* Nb3Zn2 [I4/mmm]: DFT (r2SCAN) ρ$_{calc}$ 8.116 g/cm3, mean nearest-neighbour distance 2.763 Å, unit-cell parameter a 3.351 Å, c 14.92 Å, avg. NN distance at the Zn site (14 neighbors) 2.982 Å
* NaYSn$_{2}$O$_{6}$ [P4/mmm]: r2SCAN+rVV10 reciprocal of the direction-averaged inverse hole effective mass 1.625 m_0
* MnRu$_{5}$Ga$_{4}$ [P4/mmm], lattice fixed to that of MnCo$_{5}$Ga$_{4}$: HSEsol net magnetic moment μ 0.20 μ_B/atom
* Zr$_{2}$Au$_{4}$Cd$_{3}$ [P-3m1]: LAK (remark: doubtful: it includes the strain energy of another functional's geometry) formation enthalpy -0.30 eV atom⁻¹